Computed values

Formula  Symmetry  Functional  Correction by diffusion Monte Carlo to the cohesive energy [eV per atom]
F2 I1 K2 Na1  P4/mmm, no. 123  diffusion Monte Carlo on cohesion (with LDA's fixed nodes, against r2SCAN)  0.05